First-principles data

Formula  System  Functional  Remark  Core-level Co 2p3/2 binding-energy shift (relative to the substrate's own line) [eV]  Initial-state part of the Co 2p3/2 shift (relative to the substrate's own line) [eV]  Final-state (screening) part of the Co 2p3/2 shift (relative to the substrate's own line) [eV]
clean CoSi₂(111) surface with Si–Co–Si trilayer termination  surface Co atom (bonded to H and 7 Si, and to B of the adsorbate; 0.4 Å below the adsorbate-free surface's top heavy atom) beside intact adsorbed BH3, coverage 0.91 per nm²  r2SCAN ΔSCF on r2SCAN+rVV10 geometries  its lab check passed, but had no case like this  -0.07  0.09  -0.16
clean (0001) surface of cobalt  surface Co atom (bonded to 9 Co, and to Cl of the adsorbate; 0.1 Å above the adsorbate-free surface's top heavy atom; one of 6 alike) beside the adsorbed product of the step SiH2Cl* → SiH2* + Cl* (earlier: SiH2Cl2 dissociates at its bond to Cl), coverage 1.19 per nm²  r2SCAN ΔSCF on r2SCAN+rVV10 geometries  its lab check passed, but had no case like this; the product may have lower forms; about the mean of a spin-split line  -0.10  -0.12  0.02